1. Sc2GeO5 (space group C2/c), (10-1) surface, ending in O over ScO: r2SCAN meta-GGA filled surface states above valence top 0.35 eV, tensile surface stress averaged over directions 1.0 N/m
2. wilhelmkleinite (ZnFe2(AsO4)2(OH)2), (010) face, terminated by OH (out of FeAsO3H), with O, FeAsO2 (out of FeAsO3H), O, Zn, O and FeAsO3H beneath: r2SCAN+U filled surface states above valence top 1.70 eV, tensile surface stress averaged over directions 0.9 N/m
3. MgB2S4O16 (space group C2/c, No. 15), (11-1) face, O-terminated, with O, O, S and MgO beneath: r2SCAN meta-GGA filled surface states above valence top 1.34 eV, empty surface states below conduction bottom 1.29 eV, tensile surface stress averaged over directions 0.1 N/m
4. perovskite calcium metaplumbate, (100) face, terminated by 2 O, with CaO beneath: r2SCAN meta-GGA filled surface states above valence top 0.34 eV, tensile surface stress averaged over directions 0.2 N/m
5. MgZn2F6 (space group P4_2/mnm, No. 136), (110) face, terminated by 3 F, with Mg2Zn4F6 beneath: r2SCAN meta-GGA filled surface states above valence top 0.67 eV, tensile surface stress averaged over directions 0.5 N/m
6. neodymium triperchlorate (space group P6_3/m, No. 176), (10-10) face, terminated by a half layer of O, with a half layer of O and Cl beneath: r2SCAN meta-GGA (remark: 4f levels left out) filled surface states above valence top 0.44 eV, empty surface states below conduction bottom 0.24 eV, tensile surface stress averaged over directions 0.5 N/m
7. CaFe2O(BO3)2 (space group R32, No. 155), (10-14) face, O-terminated, with Fe beneath: r2SCAN+U filled surface states above valence top 0.54 eV, empty surface states below conduction bottom 0.32 eV, tensile surface stress averaged over directions 0.6 N/m
8. chromous orthosilicate (space group Fddd, No. 70), (010) face, CrO2-terminated, with Si beneath: r2SCAN+U filled surface states above valence top 0.59 eV, empty surface states below conduction bottom 0.36 eV, tensile surface stress averaged over directions -0.2 N/m
9. CaCrF6 (space group R-3), (0001) surface, ending in half a plane of Ca over 3 F: r2SCAN+U filled surface states above valence top 0.65 eV, tensile surface stress averaged over directions -0.3 N/m
10. LaSb5O12 (space group R-3m, No. 166), (0001) face, terminated by a half layer of La, with Sb beneath: r2SCAN meta-GGA filled surface states above valence top 0.20 eV, empty surface states below conduction bottom 0.79 eV, tensile surface stress averaged over directions 0.0 N/m
11. SrSnGeO5 (space group C2/c, No. 15), (110) face, O-terminated, with Sr beneath: r2SCAN meta-GGA filled surface states above valence top 1.30 eV, tensile surface stress averaged over directions 2.2 N/m
12. AlTaO4 (space group Pbcn), (010) surface, ending in 2 O over Al: r2SCAN meta-GGA filled surface states above valence top 0.26 eV, tensile surface stress averaged over directions 2.6 N/m
13. K4P2O7 (space group P63/mmc), (10-10) surface, ending in half a plane of K over 4 O: r2SCAN meta-GGA filled surface states above valence top 0.23 eV, tensile surface stress averaged over directions 0.7 N/m
14. magnesium carbodiimide (space group P6_3/mmc, No. 194), (10-11) face, terminated by a half layer of Mg, with N beneath: r2SCAN meta-GGA filled surface states above valence top 0.24 eV, empty surface states below conduction bottom 0.95 eV, tensile surface stress averaged over directions -0.4 N/m
15. vacancy-ordered double perovskite rubidium hexabromopalladate(IV) (space group Fm-3m, No. 225), (110) face, terminated by 2 Br, with Rb2PdBr2 beneath: r2SCAN+rVV10 filled surface states above valence top 0.12 eV, tensile surface stress averaged over directions 0.0 N/m
16. C2H6K3O8P (space group P-1), (010) surface, ending in O over K: r2SCAN+rVV10 filled surface states above valence top 0.69 eV, tensile surface stress averaged over directions 0.3 N/m
17. Zn4CoO5 (space group P3m1, No. 156), (11-20) face, Zn4CoO5-terminated, with Zn4CoO5, pattern: 1 of 2 that end so beneath: r2SCAN+U filled surface states above valence top 0.22 eV, tensile surface stress averaged over directions -0.6 N/m
18. FeAl2F9 (space group P-3m1), (01-11) surface, ending in half a plane of F over FeAl2F6: r2SCAN+U filled surface states above valence top 1.96 eV, tensile surface stress averaged over directions 0.9 N/m
19. CaCrTeO6 (space group P-31c), (0001) surface, ending in half a plane of Ca over 3 O: r2SCAN meta-GGA filled surface states above valence top 0.30 eV, tensile surface stress averaged over directions -1.6 N/m
20. barium metatitanate (space group Amm2, No. 38), (010) face, terminated by a half layer of O, with BaTiO beneath: r2SCAN meta-GGA filled surface states above valence top 0.11 eV, tensile surface stress averaged over directions -0.1 N/m
21. ScGaO3 (space group P6_3cm, No. 185), (10-10) face, O-terminated, with ScGaO, O and ScGaO3 beneath: r2SCAN meta-GGA filled surface states above valence top 0.18 eV, tensile surface stress averaged over directions 1.6 N/m
22. cotunnite (PbCl2) (space group Pnma), (100) surface, ending in Cl over Pb and Cl: r2SCAN+rVV10 filled surface states above valence top 0.16 eV, empty surface states below conduction bottom 0.40 eV, tensile surface stress averaged over directions 0.8 N/m
23. double perovskite tricalcium tungstate, (10-1) face, O-terminated, with O, O and Ca beneath: r2SCAN meta-GGA filled surface states above valence top 1.03 eV, tensile surface stress averaged over directions 2.6 N/m
24. ordered BaSe0.5S0.5 (space group R-3m, No. 166), (10-17) face, terminated by a half layer of S, with Ba beneath: r2SCAN+rVV10 filled surface states above valence top 0.39 eV, tensile surface stress averaged over directions 0.1 N/m